{"compound": "film of SrTiO3(100) on Y2MoO6(100)", "method": "r2SCAN+rVV10 with HSE06 band edges", "valence band offset (SrTiO3 relative to Y2MoO6) [eV]": -0.0463, "conduction band offset (SrTiO3 relative to Y2MoO6) [eV]": -0.0420}
{"compound": "monoclinic MoO2(010)/Mg2NF(001) junction", "method": "r2SCAN+rVV10", "shortest distance across the interface [Å]": 1.70, "interface dipole [eV]": 2.53}